Simulation summary

r2SCAN ΔSCF on r2SCAN+rVV10 geometries gives a surface Ir atom (bonded to 9 Ir, and to Cl of the adsorbate; 1.2 Å below the adsorbate-free surface's top heavy atom; one of 3 alike) beside reacted WCl6 (split into Cl5W (on Ir and O) and Cl (on Ir)) on O-covered Ir(111) (0.25 ML, fcc sites, 2×2) (coverage 0.98 × 10¹⁴ cm⁻²) (remark: its lab check passed, but had no case like this; other products may be lower) an Ir 4f7/2 core-level binding energy relative to EF (calibrated against one experimental peak) of 60.60 eV, an iridium 4f7/2 core-electron binding energy shift (ΔCEBE) from the same level in the substrate of -0.21 eV, an Ir 4f7/2 XPS shift due to initial-state effects, measured from the substrate's own peak of -0.24 eV and a relaxation contribution to the Ir 4f7/2 chemical shift with respect to the substrate peak of 0.03 eV.